With HSE06 on r2SCAN geometries, we obtain for a Zn atom (neighbours O at 1.95, 2.03 and 2.06 Å; H at 1.67 Å; nearest metal In at 3.01 Å; 1.67 Å from the defect) at an O vacancy holding two H (charge +2; as one H on metal and a hydroxyl; the missing O was bonded to 2 In and 1 Zn; nearest metals Zn at 1.8 Å, In at 2.2 Å, In at 2.5 Å, In at 3.4 Å and In at 3.4 Å) in amorphous oxide of In and Zn in the atomic ratio 5:1 (remark: such values missed their lab check; a learned potential made the glass) a ⁶⁷Zn quadrupole coupling constant (C_Q) of 17.9 MHz and a η (EFG) of 0.39.